Simulation summary

Formula & Space group & Case & Functional & Remark & Result \\
\hline
BaPt2Zn2 & I4/mmm & +2.25% shear strain between [100] and [001] & r2SCAN & - & mean density of states in a window of roughly ±0.2 eV centred on E$_{F}$ 0.341 states/eV per atom; ΔE vs. the undeformed cell 1.284 meV atom⁻¹; τ$_{shear}$ 0.860 GPa \\
Ba2AuN & R-3m & - & r2SCAN & - & volume 28.2 Å^3/atom \\
K$_{3}$H$_{2}$F & #71 & P = 1.5 GPa & optB88-vdW & - & volume 19.5 Å^3/atom \\
Sc2TiC2 & C2/c & - & optB88-vdW & - & computed bandgap energy 0.00 eV \\
GaAl$_{2}$Sb$_{3}$ (gallium aluminum antimonide) & #156 & P = 8 GPa & PBEsol & without LO-TO splitting & highest phonon wavenumber at q = 0 (without LO–TO splitting) 368 cm^-1 \\
LaGaOS$_{2}$ & #29 & - & LDA & - & electron effective mass m* 1.25 m0 \\
ScZr2Si & I-4m2 & - & HSE06 & - & volume 20.1 Å^3/atom \\
Cs$_{2}$LiAuF$_{6}$ (cesium lithium gold fluoride) & #139 & under +6.75% shear between [110] and [001] & HSE06 & - & computed lowest direct bandgap 3.891 eV \\